Calculated properties

[transition-state theory on HSE06-D3(BJ)//r2SCAN+rVV10] surface-hydroxylated (-111)-oriented monoclinic HfO2 carrying 2.3 terminally bound and 2.3 bridged OH per nm², reaction O-H* + SiMe3(NMe2) → O-SiMe3* + HNMe2 (SiMe3(NMe2) = (dimethylamino)trimethylsilane), 1.31 nm² cell, gas at 10 Pa (remark: r2SCAN+rVV10 missed its lab check on sticking probabilities; the adsorbed and transition states count from slightly different forms of the surface; the reference surface relaxed to a lower form): activation energy for reaction out of the adsorbed state from the Arrhenius equation at 250 °C = 0.79 eV, log10 of the rate constant from the adsorbed state in s⁻¹ at 250 °C = 5.1
[transition-state theory on optB88-vdW//r2SCAN+rVV10] clean Mo(110), reaction HfCl4 → HfCl3* + Cl* at a full inhibitor layer of aniline (bound by aniline → C6H6N* + ½ H2; 2.6 per nm²), 1.54 nm² cell, gas at 10 Pa (remark: not checked against measurements; an unconfirmed saddle; the inhibitors move aside, over an unknown barrier; with estimated vibrations): activation energy for reaction out of the adsorbed state from the Arrhenius equation at 250 °C = 0.77 eV, log10 of the rate constant from the adsorbed state in s⁻¹ at 250 °C = 5.7, lg(k_rev/s⁻¹), T = 250 °C = 6.3, log10(forward TOF / s⁻¹) at 250 °C, without the back reaction = -1.7
[transition-state theory on optB88-vdW//r2SCAN+rVV10] methylated amorphous SiO2 as a model for SiOCH, with 2.8 Si–CH3 nm⁻² and 1.4 OH nm⁻², reaction O-H* + PH2(tBu) → O-PH(tBu)* + H2 (PH2(tBu) = (tert-butyl)phosphine), 1.45 nm² cell, gas at 10 Pa (remark: r2SCAN+rVV10 missed its lab check on sticking probabilities; one patch of a glass that a learned potential made; the slab may have a lower form; with estimated vibrations): activation energy for reaction out of the adsorbed state from the Arrhenius equation at 250 °C = 2.70 eV, log10 of the rate constant from the adsorbed state in s⁻¹ at 250 °C = -14.8, lg(k_rev/s⁻¹), T = 250 °C = -10.1, log10 of the reaction probability at 250 °C = -24.8
[transition-state theory on rev-vdW-DF2//r2SCAN+rVV10] clean TiN(100), reaction Hf(NMe2)4 → C8H23HfN4* + H* (by C-H scission, on the surface's metal atoms; Hf(NMe2)4 = tetrakis(dimethylamido)hafnium) at a full inhibitor layer of aniline (bound by aniline → C6H6N* + ½ H2; 4.5 per nm²), 1.78 nm² cell, gas at 10 Pa (remark: not checked against measurements; from a constrained structure, not a true saddle; its electronic state is in doubt; with estimated vibrations): activation energy for reaction out of the adsorbed state from the Arrhenius equation at 250 °C = 3.44 eV, log10 of the rate constant from the adsorbed state in s⁻¹ at 250 °C = -25.3